First-principles data

Within r2SCAN meta-GGA, YNbON2 (space group Pmc21) is found to have a calculated bandgap of 1.57 eV.
CsTi2Cl7 (space group #13) was studied in r2SCAN+U+rVV10, where its Cs 5p orbital occupancy per atom equals 6.0, its centre of gravity of the occupied Cs 5p states with respect to the top of the valence band equals -7.17 eV, its Ti 3d orbital occupancy per atom equals 2.4, its centre of gravity of the occupied Ti 3d states with respect to the top of the valence band equals -2.37 eV, its Cl 3p orbital occupancy per atom equals 5.5 and its centre of gravity of the occupied Cl 3p states with respect to the top of the valence band equals -3.00 eV.
SbOF (space group #14) was studied in r2SCAN+rVV10, where its average QTAIM atomic volume of Sb equals 18.6 Å3, its average QTAIM atomic volume of O equals 12.7 Å3 and its average QTAIM atomic volume of F equals 14.4 Å3.
Within r2SCAN meta-GGA, Ba3P3N7 (space group #13) is found to have an average Bader charge of Ba of 1.49 e, an average Bader charge of P of 3.55 e and an average Bader charge of N of -2.16 e.
Within r2SCAN meta-GGA, FeCo6Ni5 (space group #71) is found to have an average QTAIM atomic volume of Fe of 10.4 Å3, an average QTAIM atomic volume of Co of 10.7 Å3 and an average QTAIM atomic volume of Ni of 10.9 Å3.
ScCo4Al3 (space group #123) was studied in r2SCAN meta-GGA, where its heat of formation equals -0.46 eV atom⁻¹.
Within r2SCAN+rVV10, Ag3CuIn4Te8 (space group #81) is found to have an elastic constant C11 of 58.6 GPa, an elastic constant C12 of 40.0 GPa, an elastic constant C13 of 40.4 GPa, an elastic constant C33 of 59.0 GPa, an elastic constant C44 of 21.1 GPa and an elastic constant C66 of 21.5 GPa.
Within r2SCAN meta-GGA, BaCuGa2Si (space group #44) is found to have an unscreened free-electron (Drude) plasma energy of 4.16 eV, a lowest of the three principal unscreened plasma energies of 3.13 eV, a lowest plasmon frequency of 12.57 eV, a solar-weighted absorptance of an optically thick sample of 45 %, a T_vis of a 10 nm film of 19 % and a width of the photon-energy range with hyperbolic dispersion of 0.00 eV.